Calculated properties

Task: estimate the rev-vdW-DF2 result for the band of the Si-O stretch of OH bonded to Si (mixed with the bend of OH bonded to Si; motion of the slab's own bonds; the higher in wavenumber of 2 such; 2 modes per cell) at the reacting site after the step O-H* + Si(nPr)(OMe)3 → O-Si(OMe)3* + C3H8 on a-SiO2 surface at a coverage of 4.1 OH/nm² (A_cell = 1.5 nm²) (remark: such values missed their lab check in r2SCAN+rVV10; one small patch, and a learned potential made the glass; the product may have lower forms).
Answer: intensity-weighted ⟨ν̃_harm⟩ 974 1/cm